First-principles data

Ba₄BiTe₂I (I4/mmm); PBEsol (remark: without LO-TO splitting); maximum zone-center phonon frequency (no LO-TO splitting): 103 1/cm
LaYRhCu (Amm2); r2SCAN; density of electronic states g(E) within roughly 0.2 eV on either side of the Fermi level: 0.631 states/eV per atom; average Fermi velocity: 4.150 10⁵ m/s; directionally averaged bare plasma frequency: 3.841 eV; orientation-averaged ρλ product: 15.66 10⁻¹⁶ Ω m²
Ag2CdZrS4 (I-42m), -0.5% biaxial strain in the (100) plane; r2SCAN; atomic volume: 25 Å³/atom
BaGa₃In (I4mm), on the lattice of BaGa3Al; PBEsol; density of electronic states g(E) within roughly 0.2 eV on either side of the Fermi level: 0.293 states/eV per atom